Calculated properties

rev-vdW-DF2 predicts that Hf substituting for Zr (site 1 of 2) in Zr3W3C5 (Cm) (16.7% Hf) has a mean density of states in a window of roughly ±0.4 eV centred on EF of 0.375 states/eV per atom.
HSE gives a hexagonal BiK3(0001) slab (P6_3/mmc) (film thickness 16.3 Å) a calculated minimum direct energy gap of 0.608 eV.
HSE gives an ordered Ga0.2Al0.8P0.8As0.2(010) slab (Cm) (film thickness 7.8 Å) a surface formation energy of 0.91 J m-2.
MACE-MPA-0 (machine-learned potential) predicts that neutral v_{N} in SnGe2N4 (I-42d) (28-atom supercell, referenced to the pure elements) has a defect formation enthalpy ΔHf of 1.05 eV.
HSE predicts that ScCo (Pm-3m) (remark: doubtful: the moment doesn't fit the electron count, so bands are partly filled on this k-mesh) has a calculated energy gap between occupied and unoccupied states of 0.000 eV and a largest atomic spin magnetic moment of 1.450 μ_B.
r²SCAN+D3(BJ) predicts that an ultrathin sheet of RuAg2Br6 (R-3) (1-layer slab) has an energy of cleavage of 0.26 J m-2.
LDA (VWN) predicts that Cu6AlLi (P4/mmm) has a mean density of states in a window of roughly ±0.4 eV centred on EF of 0.298 states/eV per atom.
LDA gives a slab cut parallel to the (100) plane of InCo2Hf2 (approximately 7 Å thick, indexed in the ordered unit cell, with Ir on the outermost Co sites) a work function Φ of 4.18 eV.
BLYP gives Ga4ZnMnO8 (F-43m) a net magnetic moment μ of 0.36 Bohr magnetons per atom.
LDA predicts that ordered RbNaCdTe1.5Se0.5 (Pm) (remark: doubtful: it includes the strain energy of another functional's geometry) has an enthalpy of mixing ΔH_mix from the P2/m end members RbNaCdTe2 and RbNaCdSe2 of 3.895 meV per atom.
OFR2 predicts that the (010) surface of NaSO2Br (P21/m) (11.0 Å film) has a calculated minimum direct energy gap of 1.648 eV.
GGA-PBEsol gives the (001) surface of In2BiTe (Cmcm) (15.3 Å film) a work function Φ of 4.33 eV.
r²SCAN predicts that a Mo8Ti(100) slab (C2/m) (film thickness 12.0 Å) has a calculated bandgap of 0.00 eV.
HSE gives MnScS2 (P4/mmm) a mean density of states in a window of roughly ±0.4 eV centred on EF of 0.258 states/eV per atom, a spin polarization ratio near the Fermi energy of -53.90 % and a largest atomic spin magnetic moment of 4.410 μ_B.
LDA gives neutral v_{Ge} in Ti3GeN2 (P6_3/mmc) (48-atom supercell, referenced to the pure elements) (remark: doubtful: it includes the strain energy of another functional's geometry) a defect formation enthalpy ΔHf of 2.33 eV.
r²SCAN+D3(BJ)-ATM predicts that Pd_{Li} in LiSb3O8 (P2_1/c) (1-in-4 replacement) (remark: doubtful: the moment doesn't fit the electron count, so bands are partly filled on this k-mesh) has a calculated width of the largest electronic gap close to EF of 0.447 eV and a calculated energy gap between occupied and unoccupied states of 0.000 eV.
GGA-PBEsol predicts that a Ta2Ti(110) slab (I4/mmm) (film thickness 7.0 Å) has a work function Φ of 4.85 eV.
r²SCAN gives Ge_{As} in In6P4AsSb (P3m1) (1-in-4 replacement) a unit cell dimension a of 4.251 Å, a unit-cell edge length c of 21.17 Å, an average nearest-neighbor distance at the 4-coordinate dopant site of 2.567 Å and a relative change in volume per atom of -0.370 %.
rVV10 predicts that a slab cut parallel to the (001) plane of Sn2RhCa (≈15-Å-thick layer) has a work function Φ of 4.17 eV.
optB88-vdW gives neutral Sc_{Ag} in AgPd2Sc2 (P4/mbm) (30-atom supercell, referenced to the pure elements) (remark: doubtful: it includes the strain energy of another functional's geometry) a defect formation enthalpy ΔHf of -0.40 eV.
GGA-PBEsol gives the (110) surface of AuCu2Zn (Pmmm) (13.1 Å film) a work function Φ of 4.96 eV.
LDA predicts that Sc substituting for Cu in CuPN2 (I-42d) (1 in 8) (remark: doubtful: it includes the strain energy of another functional's geometry) has a ΔE_sub of 0.11 eV.
r²SCAN+D3(BJ) predicts that Zr_{Sr} (site 3 of 3) in Ru2CaSr3O9 (P2_1/c) (1-in-12 replacement) (remark: not the ground state) has a M_tot per cell of 22 μ_B and a largest atomic spin magnetic moment of 1.627 μ_B.
r²SCAN predicts that the (100) surface of YbGa2Al2 (I4/mmm) (6.2 Å film) has a work function Φ of 4.33 eV.
r²SCAN gives Bi_{Te} in SnAg2Se2Te (Cm) (1-in-6 replacement) a unit cell dimension a of 7.599 Å, a b-axis lattice constant of 12.86 Å, a unit-cell edge length c of 7.309 Å, an average nearest-neighbor distance at the 4-coordinate dopant site of 2.877 Å and a relative change in volume per atom of -0.055 %.
PET-OMAD-S (machine-learned potential) gives ZnIr3Ru2 (P4/mmm) a cell volume per atom of 13.7 Å³/atom.
r²SCAN+rVV10 gives Ru_{Si} in Si2N2O (Cmc2_1) (25% Ru-doped) a calculated width of the largest electronic gap close to EF of 1.054 eV and a calculated energy gap between occupied and unoccupied states of 1.054 eV.
r²SCAN gives a NiPd2(001) slab (I4/mmm) (film thickness 21.8 Å) a work function Φ of 4.90 eV.
GW (G₀W₀@r²SCAN) predicts that Pb substituting for Ge in BeCdGeO4 (I-4) (1 in 5) has a calculated width of the largest electronic gap close to EF of 3.621 eV and a calculated energy gap between occupied and unoccupied states of 3.621 eV.
GGA-PBEsol predicts that GaInNiFe4 (Cm) has a cell volume per atom of 12.5 Å³/atom.
r²SCAN+rVV10 gives AlGeSe (C2/m) a cell volume per atom of 24.2 Å³/atom.
MACE-MPA-0 (machine-learned potential) gives Ca_{Cu} (site 1 of 2) in Cu3AsSe4 (I-42m) (1-in-12 replacement) a ΔE_sub of -2.56 eV.